Calculated properties

crystal; system; method; remark; defect segregation energy with respect to bulk NiSi₂ (negative = bound) [eV]
diffusion of the interstitial C along the coincidence interface of Si-terminated NiSi2(111) with Ta-terminated WC-type TaN(0001); matched at 7:12 surface cells, rotated by 10.9°, TaN strained by -1% and -1%; RPBE; "the same calculation in r2SCAN missed its lab check; an idealized interface"; -2.54